{"formula": "LiMnVO5", "sg": "R32", "xc": "r²SCAN+U", "ρ_calc [g/cm3]": 3.48, "decomposition energy ΔEd (compound minus competing phases) [meV/atom]": 52}
{"formula": "AuPSi", "sg": "R3m", "xc": "GGA-PBE", "ρ_calc [g/cm3]": 6.85, "decomposition energy ΔEd (compound minus competing phases) [meV/atom]": -107, "E_coh [eV/atom]": 3.92}
{"formula": "CsCuFeF6", "sg": "C2/c", "xc": "r²SCAN+U", "ρ_calc [g/cm3]": 4.32, "decomposition energy ΔEd (compound minus competing phases) [meV/atom]": -11}
{"formula": "KLiSe", "sg": "P4/nmm", "xc": "r²SCAN", "ρ_calc [g/cm3]": 2.84, "decomposition energy ΔEd (compound minus competing phases) [meV/atom]": -48, "E_coh [eV/atom]": 3.06}
{"formula": "NiPRh", "sg": "P-62m", "xc": "r²SCAN", "ρ_calc [g/cm3]": 9.01, "decomposition energy ΔEd (compound minus competing phases) [meV/atom]": 71, "E_coh [eV/atom]": 5.13, "density of states at the Fermi level [per eV per atom]": 0.42}
{"formula": "BaPtGe2As", "sg": "I4mm", "xc": "r²SCAN", "ρ_calc [g/cm3]": 8.39, "E_coh [eV/atom]": 4.41, "density of states at the Fermi level [per eV per atom]": 0.22}
{"formula": "As2LaPd2", "sg": "P4/mmm", "xc": "r²SCAN", "ρ_calc [g/cm3]": 8.39, "decomposition energy ΔEd (compound minus competing phases) [meV/atom]": 69, "E_coh [eV/atom]": 4.52, "density of states at the Fermi level [per eV per atom]": 0.32}
{"formula": "gamma-HMnO2", "xc": "r²SCAN", "ρ_calc [g/cm3]": 4.32, "decomposition energy ΔEd (compound minus competing phases) [meV/atom]": -25, "E_coh [eV/atom]": 4.52, "experiment": "density 4.3 g/cm³ (monoclinic, 298 K)"}
{"formula": "CuHoRhSi2", "sg": "P4/nmm", "xc": "r²SCAN", "ρ_calc [g/cm3]": 8.16, "decomposition energy ΔEd (compound minus competing phases) [meV/atom]": -2, "density of states at the Fermi level [per eV per atom]": 0.27}
{"formula": "HOTl", "sg": "R-3m", "xc": "rev-vdW-DF2", "ρ_calc [g/cm3]": 6.71, "decomposition energy ΔEd (compound minus competing phases) [meV/atom]": 42, "experiment": "HOTl (phase not stated): density 7.44 g/cm³ (298 K)"}
{"formula": "Sb2Sn2TiZr4", "sg": "C2221", "xc": "r²SCAN", "ρ_calc [g/cm3]": 7.58, "decomposition energy ΔEd (compound minus competing phases) [meV/atom]": 29, "E_coh [eV/atom]": 5.00, "density of states at the Fermi level [per eV per atom]": 0.33}
{"formula": "O6Os2Sc", "sg": "C2/m", "xc": "r²SCAN", "ρ_calc [g/cm3]": 8.57, "decomposition energy ΔEd (compound minus competing phases) [meV/atom]": 36, "E_coh [eV/atom]": 5.97}